Simulation summary

At the r2SCAN level, ScZrP (P-62m) shows an ω$_p$ of 2.81 eV, a root-mean-square Fermi velocity of 3.10 ×10⁵ m/s, a bulk resistivity × electron mean free path of 21.1 ×10⁻¹⁶ Ω m², a minimum unscreened plasma frequency of 1.84 eV, a largest intraband plasma frequency of 4.11 eV and a ρλ along the most favorable axis of 9.89 ×10⁻¹⁶ Ω m².

According to r2SCAN, Fe2Sb3Te (Pm) has an ω$_p$ of 2.62 eV, a root-mean-square Fermi velocity of 4.46 ×10⁵ m/s, a bulk resistivity × electron mean free path of 34.1 ×10⁻¹⁶ Ω m², a minimum unscreened plasma frequency of 1.48 eV, a largest intraband plasma frequency of 3.99 eV and a ρλ along the most favorable axis of 15.4 ×10⁻¹⁶ Ω m².

At the r2SCAN level, Y$_4$AgGa$_{12}$ (Im$\bar{3}$m, cubic) shows an ω$_p$ of 4.22 eV, a root-mean-square Fermi velocity of 6.13 ×10⁵ m/s and a bulk resistivity × electron mean free path of 18.5 ×10⁻¹⁶ Ω m².

At the r2SCAN level, MgFeRh$_4$Al$_2$ (P4/mmm, tetragonal) shows an ω$_p$ of 4.27 eV, a root-mean-square Fermi velocity of 7.74 ×10⁵ m/s, a bulk resistivity × electron mean free path of 22.7 ×10⁻¹⁶ Ω m², a minimum unscreened plasma frequency of 3.83 eV, a largest intraband plasma frequency of 4.47 eV and a ρλ along the most favorable axis of 20.7 ×10⁻¹⁶ Ω m².

At the r2SCAN level, La$_6$Mg$_4$Pd$_{13}$ (Im$\bar{3}$m, cubic) shows an ω$_p$ of 2.66 eV, a root-mean-square Fermi velocity of 4.23 ×10⁵ m/s and a bulk resistivity × electron mean free path of 30.5 ×10⁻¹⁶ Ω m².

According to r2SCAN, PtSc$_6$Se$_3$S$_2$ (C2/m, monoclinic) has an ω$_p$ of 2.55 eV, a root-mean-square Fermi velocity of 3.08 ×10⁵ m/s, a bulk resistivity × electron mean free path of 25.2 ×10⁻¹⁶ Ω m², a minimum unscreened plasma frequency of 1.95 eV, a largest intraband plasma frequency of 2.99 eV and a ρλ along the most favorable axis of 19.5 ×10⁻¹⁶ Ω m².

At the r2SCAN level, La2Pt2Si (Immm) shows an ω$_p$ of 2.97 eV, a root-mean-square Fermi velocity of 4.10 ×10⁵ m/s, a bulk resistivity × electron mean free path of 24.9 ×10⁻¹⁶ Ω m², a minimum unscreened plasma frequency of 2.50 eV, a largest intraband plasma frequency of 3.60 eV and a ρλ along the most favorable axis of 18.7 ×10⁻¹⁶ Ω m².

At the r2SCAN level, SrRuRhAs$_2$ (I$\bar{4}$m2, tetragonal) shows an ω$_p$ of 3.41 eV, a root-mean-square Fermi velocity of 4.93 ×10⁵ m/s, a bulk resistivity × electron mean free path of 22.7 ×10⁻¹⁶ Ω m², a minimum unscreened plasma frequency of 2.39 eV, a largest intraband plasma frequency of 3.81 eV and a ρλ along the most favorable axis of 19.1 ×10⁻¹⁶ Ω m².